Calculated properties

gaseous Sn(iPr), name: isopropyltin by binary-encounter-Bethe (BEB) theory on G0W0 levels//ωB97X-D3(BJ) (remark: not checked against measurements) → σ_ion (total, electron impact, 8 eV) 0.470 Å², σ_ion (total, electron impact, 10 eV) 1.51 Å², σ_ion (total, electron impact, 12 eV) 2.46 Å², σ_ion (total, electron impact, 15 eV) 4.30 Å², σ_ion (total, electron impact, 20 eV) 7.59 Å², σ_ion (total, electron impact, 30 eV) 11.7 Å²
bare β-Ga2O3(010), band of the Hf-Cl stretch of Cl bonded to Hf (one mode per cell) at the reacting site after the step HfCl4 → HfCl3* + Cl*, 1.4 nm² cell by r²SCAN+rVV10 (remark: not checked against measurements; other bonds also changed, which the equation doesn't show; the product may have lower forms) → IR intensity per cell with the field normal to the surface 19 km/mol
Si40O70 model of amorphous SiOₓ with x = 1.75, reaction Si-Si + HCl → Si-Cl + H-Si of one molecule with one Si-Si bond, at one 2.29 Å bond picked as typical, with the attacked Si bonded to 3 O and 1 Si, and the leaving Si to 3 O and 1 Si at angles of 108°, 109° and 111° to the bond by transition-state theory on r²SCAN+rVV10 (remark: not checked against measurements; the glass is a bond-switching model; other bonds change too; may be several orders of magnitude too high; no tunnelling or back reaction) → log10 of the rate constant in s⁻¹ from the pre-reaction complex at 25 °C -23.2, log10 of the reaction rate per bond in s⁻¹ at 25 °C, in equilibrium with the gas at 1 bar -23.4
Ni3Si (space group Pm-3m, #221), Br in an interstitial position (Br_i), Br takes a site of Si and pushes that atom out, under 1 bar of Br2, if no compound forms by RPBE on rescaled r²SCAN geometries (remark: not checked against measurements; the small cell strains the interstitial, raising its energy) → common logarithm of the equilibrium Br-to-host atom ratio in solid solution at 100 °C -101.4, common logarithm of the equilibrium Br-to-host atom ratio in solid solution at 400 °C -57.8, common logarithm of the equilibrium Br-to-host atom ratio in solid solution at 800 °C -37.6
adsorbate-free W2N(001) (tetragonal, β-Mo2N prototype), ordered monolayer of the thiol C10H5F17S (R-SH → RS* + ½ H2, R = 1H,1H,2H,2H-perfluorodecyl), 3.64 molecules per nm², 2 per cell by rev-vdW-DF2 (remark: this kind of calculation missed its lab check; such tilts were far too large) → average tail tilt angle from the surface normal 26.5 °
ligand redistribution Hf(C2H5)Cl3(g) + Zn(C2H5)2(g) → Hf(C2H5)2Cl2(g) + Zn(C2H5)Cl(g) by transition-state theory with Eckart tunneling on r²SCAN-D4//ωB97X-D3(BJ) (remark: not checked against measurements; a lower saddle may exist; part of the path wasn't followed, so the barrier may be higher; overstated, as the saddle lies below the reactants) → log₁₀ of the rate coefficient in cm³ molecule⁻¹ s⁻¹ at 100 °C in the high-pressure limit -16.7, log₁₀ of the rate coefficient in cm³ molecule⁻¹ s⁻¹ at 200 °C in the high-pressure limit -16.6, log₁₀ of the rate coefficient in cm³ molecule⁻¹ s⁻¹ at 300 °C in the high-pressure limit -16.5, log₁₀ of the rate coefficient in cm³ molecule⁻¹ s⁻¹ at 400 °C in the high-pressure limit -16.4
pristine (11-20) facet of AlN, reaction Ga(C2H5)3(g) → Ga(C2H5)2* + C2H5* (dissociative adsorption; Ga(C2H5)2 goes to the N atom and C2H5 to the Al atom) at two bonded surface atoms (bare Al and bare N), 1.07 nm² cell by rev-vdW-DF2//r²SCAN+rVV10 (remark: r2SCAN+rVV10 missed its lab check on barriers; a lower path may exist) → energy barrier relative to the adsorbed reactants 0.45 eV, barrier height measured from the separated reactants -1.95 eV, ΔE‡_rev 0.09 eV
gaseous Ti(CH3O)3I by ωB97X-D3(BJ) → dipole moment 4.27 D
a-Ga-Zn-O (cation ratio Ga:Zn = 1:5), Zn atom (neighbours O at 1.93, 1.94, 2.09 and 2.19 Å; nearest metal Zn at 2.80 Å; 3.3 Å from the defect) at an O vacancy (charge +2; the missing O was bonded to 4 Zn; nearest metals Zn at 2.0 Å, Zn at 2.2 Å, Zn at 2.6 Å, Zn at 2.9 Å and Zn at 3.3 Å) by LAK on r²SCAN geometries (remark: such values missed their lab check; a learned potential made the glass; the sign means little, as η is near 1) → zinc-67 quadrupolar coupling C_Q 32.4 MHz, quadrupolar asymmetry parameter η_Q 0.91
pristine (110) surface of rutile SnO2, ordered monolayer of the carboxylic acid C12H24O3 (R-COOH → RCOO* + H*, R = 11-hydroxyundecyl, H* on a surface anion) by optB88-vdW on rev-vdW-DF2 geometries (remark: not checked against measurements; sensitive to the slab's thickness; a small difference, which magnifies errors) → differential reaction energy per molecule from 2.33 to 3.11 molecules/nm² (negative = favorable) -3.3 eV
(001) surface of anatase TiO2, initially clean, following adsorption of 7.0 HF nm⁻², 1.28 nm² cell by r²SCAN+rVV10 (remark: a rebuilt layer, which a real surface needn't reach; the starting surface has a lower form) → mean net atomic charge (Bader) of added F with 2 Ti neighbors -0.74 e, mean F-Ti bond length for added fluorine bonded to 2 Ti 1.972 Å
clean Si(111)-2×2 with adatoms, reaction Si(SiH3)4(g) → Si(SiH3)3* + SiH3* (dissociative adsorption; Si(SiH3)3 goes to the Si adatom and SiH3 to the Si rest atom) at an adatom and the nearest rest atom (bare Si and bare Si), 1.54 nm² cell by rev-vdW-DF2//r²SCAN+rVV10 (remark: r2SCAN+rVV10 missed its lab check on barriers) → activation barrier relative to the adsorbed state 0.27 eV, E_TS − E(separated reactants) -0.37 eV, backward reaction barrier 1.90 eV, ΔE‡_overall, largest rise from any state to a subsequent one 0.27 eV
amorphous In-Ga-Zn oxide (In:Ga:Zn = 3:2:1), H atom (of a hydroxyl; nearest O at 1.002 and 1.54 Å; its O has Ga at 1.90 Å (which has 5 O), Zn at 1.95 Å (4 O), In at 2.65 Å (6 O)) at interstitial H (charge -1; as a hydroxyl; nearest metals Ga at 2.4 Å, Ga at 2.5 Å, Zn at 2.5 Å, In at 2.7 Å and In at 2.7 Å) by r2SCAN meta-GGA (remark: such values missed their lab check, which had only other elements; a learned potential made the glass; it may ionize in a larger cell; metals trap two of the electrons, and in HSE06 such forms are almost never as stable as charge +1) → C_Q (e²qQ/h) of ²H 0.178 MHz, quadrupolar asymmetry parameter η_Q 0.12
C on Si's site with added F near the interface of SiO2 on the polar faces of 4H-SiC, 0.8 Å into the 4H-SiC from interface 1, the Si face, (0001), of 4H-SiC against SiO2 by r2SCAN meta-GGA (remark: one site in one model; includes a wider rearrangement of the stack; its depth differs with its charge; not checked against measurements) → binding energy E_b referenced to an isolated F atom, positive for a bound state, with the defect charge unchanged at +1 6.28 eV
Al8SbAs7 (space group F-43m), interstitial Pd, an ordered alloy by DD-RSH-CAM (remark: a lower state may be missing; this method missed its lab check on levels) → zero-phonon energy for electron capture at a centre of charge +1 1.57 eV, relaxation energy E_rel (electron capture, initial charge +1) 0.21 eV, PL band maximum ħω_max for radiative capture of a CBM electron in charge state +1 1.36 eV, FWHM at 300 K of the luminescence from electron capture by a centre of charge +1 0.26 eV
a-In-Ga-O (cation ratio In:Ga = 1:2), O atom (neighbours Ga at 1.84 Å (which has 4 O), Ga at 1.89 Å (5 O), Ga at 1.95 Å (4 O); 3.61 Å from the defect) at an O vacancy with one H 3.6 Å away (charge -1; as H on metal; the missing O was bonded to 1 In and 2 Ga; the metals nearest to the vacant site are In at 1.5 Å, Ga at 1.7 Å, In at 2.5 Å, Ga at 3.0 Å and Ga at 3.3 Å) by r2SCAN meta-GGA (remark: not checked against measurements; a learned potential made the glass; metals trap two of the electrons, and in HSE06 such forms are almost never as stable as charge +1; without the cell's charged background, about 0.2 eV higher per unit of positive charge; with the core hole its sign may differ) → initial-state contribution to the O 1s binding energy shift from the average over O atoms in the defect-free film -0.37 eV, initial-state O 1s core-level binding energy shift relative to the same atom in the defect-free structure -1.13 eV
unpassivated clean GaN(10-10) surface, reaction AlCl3(g) → AlCl2* + Cl* (dissociative adsorption; AlCl2 goes to the N atom and Cl to the Ga atom) at two top atoms that face each other across a trough (bare Ga and bare N), 1.32 nm² cell by HSE06-D3(BJ)//r²SCAN+rVV10 (remark: not checked against measurements) → adsorption energy before reaction (negative if bound) -3.70 eV, energy of reaction, from isolated reactants to product -3.55 eV
4H-SiC, B-S pair (B_Si–S_C), 4H polytype, charge 0, spin 1/2, on the hexagonal site of C and the hexagonal site of Si, about Cs symmetry, nucleus: B with 3 C at 1.69 Å and 1 S at 2.09 Å, part of the defect, 3.61 Å from the atom with the most spin by r²SCAN on HSE06 geometries (remark: the cell is far too small for this state; sensitive to the k-mesh) → ¹¹B quadrupolar coupling constant C_Q 2.87 MHz, local spin population from Voronoi analysis 0.001 electrons
(001)-oriented polar orthorhombic ZrO2 (space group Pca2_1) between short-circuited titanium-terminated TiB2(0001) electrodes, 8 cation planes thick, AlB2-type TiB2 strained to fit the film, abrupt single-domain model, polarization counted from cubic fluorite by r²SCAN+rVV10 (remark: this method missed its lab check; includes any change in the interface's bonding) → change in electron Schottky barrier height on polarization reversal (P away from minus toward the electrode) 0.37 eV, eff. screening length 0.033 Å
Al(acac)I2* on Al-terminated NiAl(100), acac: acetylacetonate by detailed balance with unit sticking on optB88-vdW//rev-vdW-DF2 (remark: the same calculation in rev-vdW-DF2 missed its lab check on binding energies) → log10 k_des (s⁻¹) at 200 °C -21.7, log10 k_des (s⁻¹) at 300 °C -14.6, log10 k_des (s⁻¹) at 400 °C -9.6
the aqueous cleavage of the Mo-O bond of MoO2(OH)-OMoO2OH (a cluster model of MoO3) by HF, 4 further explicit waters, etchant at 1 mol/L, a path on which the metal first binds the new group by LC-ωPBE-D3(BJ)/SMD//B3LYP-D4 (remark: this method missed its lab check; the metal has fewer neighbors than in many solids, so may react far more easily than its film; the metal may hold too few waters; ωB97M-V's barriers on metals are below measured ones; forms with a further bridge, which can be much lower, were left out) → ΔG‡ at 25 °C (maximum rise in G from the reactants or any prior minimum) 54.4 kJ/mol, base-10 logarithm of the per-bond Eyring rate in s⁻¹ at 25 °C and an etchant concentration of 1 mol L⁻¹ 3.3
NH3 on PF3/Mo(110) at a precoverage of 3.6 PF3/nm², 1.12 nm² cell by RPBE//rev-vdW-DF2 (remark: the same calculation in rev-vdW-DF2 missed its lab check on clean surfaces) → chemisorption or physisorption energy (negative if bound) -0.85 eV, adsorption energy difference from the bare surface (positive if weaker) -0.19 eV
wurtzite Al0.67Sc0.33N alloyed with Zn and Si at 4.17% and 4.17% of the cation sites, respectively, stress-free, one quasi-random Al28Sc16Si2Zn2N48 cell, uniform polarization reversal through the layered hexagonal structure by r2SCAN meta-GGA (remark: not checked against measurements) → ferroelectric switching energy barrier 98.8 meV per formula unit, end-point energy difference of the switching path (final minus initial) at fixed dopant arrangement 3.3 meV per formula unit, ferroelectric polarization P_s along c, half of the total reversal 2P_s 113.3 μC/cm²
wurtzite GaN with Be on 16.7% of the cation sites and Hf on 16.7% of the cation sites, stress-free, one quasi-random Ga32Be8Hf8N48 cell, lowest unconstrained path found for polarization reversal in 48 formula units by r²SCAN+rVV10 (remark: not checked against measurements) → ferroelectric switching energy barrier 73.7 meV per formula unit
bare W(110), adsorbed product of the step Cu(acac)2 → Cu(acac)* + acac*, coverage 0.88 per nm² by r²SCAN on r²SCAN+rVV10 geometries (remark: the product may have lower forms) → post-adsorption work function φ 3.79 eV
α-quartz SiO2 (10-10) slab, vicinal silanol coverage 7.6 nm⁻², etch step (*O)3SiF + HF(g) → (*O)2SiF2 + *OH (HF breaking the Si-O back bond, with a neighbouring group of the surface as the proton's relay), 1.31 nm² cell by rev-vdW-DF2//r²SCAN+rVV10 (remark: not checked against measurements) → reactant adsorption energy (negative if bound) -0.65 eV, ΔE_rxn from isolated reactants to product -0.34 eV
TiAl3 (space group I4/mmm), dissolved Bi, rich limits set by the pure elements or spontaneous vacancies, ignoring other compounds by r2SCAN meta-GGA (remark: this method missed its lab check; this route is in doubt) → Ti-rich equilibrium activation enthalpy of diffusion via V_Al, with its most stable site as the zero of energy 2.58 eV, activation energy for Al-vacancy-mediated diffusion at equilibrium under Al-rich conditions, referenced to the most stable site 3.16 eV
Be interstitial in a-Ru37Ta37N26, relaxed from the largest voids, mean over sites by RPBE on r²SCAN geometries (remark: the same calculation in r2SCAN missed its lab check; a learned potential made the glass; single hops understate the barrier to diffusion) → min E_m (single hop) 1.09 eV, solution energy at the transition state of the lowest-barrier hop (bulk Be reference) 0.84 eV
amorphous Si3N4 surface terminated with 4.3 NH2 and 4.3 NH groups per nm², band of the antisymmetric N-H stretch of weakly hydrogen-bonded NH2 bonded to Hf and Si (one mode per cell) at the reacting site after the step N-H* + HfCl4 → N-HfCl3* + HCl, 1.2 nm² cell by r²SCAN+rVV10 (remark: such values missed their lab check in r2SCAN+rVV10; one small patch, and a learned potential made the glass; the product may have lower forms; rough for a hydrogen-bonded group) → Morse-estimated fundamental ν_01 3373 cm-1
Sc- and W-codoped o-HfO2 (Pca2₁), Sc at 6.25% and W at 3.12% of the cation sublattice, stress-free, one quasi-random Hf29Sc2WO64 cell, uniform polarization reversal through the tetragonal structure by DFT-LDA (remark: not checked against measurements) → ferroelectric switching energy barrier 69.8 meV per formula unit, end-point energy difference of the switching path (final minus initial) at fixed dopant arrangement -2.2 meV per formula unit, ferroelectric polarization P_s along c, half of the total reversal 2P_s 56.8 μC/cm²
substitutional F at the O site in amorphous InGaZnO4, at an O site originally bonded to Ga at 1.82 Å, Zn at 2.01 Å, In at 2.11 Å by HSE06 hybrid DFT (remark: a learned potential made the glass; not checked against measurements; one site in one model; includes a lasting rearrangement of the glass) → Fermi level, counted upwards from the conduction band minimum, at which the ion takes two electrons and parts into a neutral O vacancy and a distant ion (charge +1) 0.33 eV
wurtzite ZnO, Ag-vacancy pair (Ag_Zn–V_O), charge 0, spin 1/2, about Cs symmetry, nucleus: O with 4 Zn at 1.94 to 2.00 Å, 4.35 Å from the atom with the most spin, mean of 2 alike by PBEsol on HSE06 geometries (remark: this charge is never the stable one) → isotropic hyperfine interaction with the oxygen-17 nucleus -7.59 MHz, electron–nuclear dipolar coupling constant T for ¹⁷O (A∥ = A_iso + 2T) -3.77 MHz, ¹⁷O NQCC -0.78 MHz, local spin population from Voronoi analysis 0.024 electrons